crystal & system & theory & remark & energy of the initial state relative to the neutral dangling bond alone, H2 in the gas and a hole at the valence edge of Si0.5Ge0.5 [eV] \\
\hline
Si₂Ge≡Si• centre near the interface of SiO$_2$ on Si$_{0.5}$Ge$_{0.5}$(001) pseudomorphically strained to Si & 0.8 Å into the Si0.5Ge0.5 from interface 2, total charge +1, reaction: Si-H + H in a bond of the channel → bare Si + H2 & hybrid DFT (HSE06) & one path at one site in one model; the H2 is bound to the site; the reactants have a lower arrangement; this method missed its lab check & 0.11 \\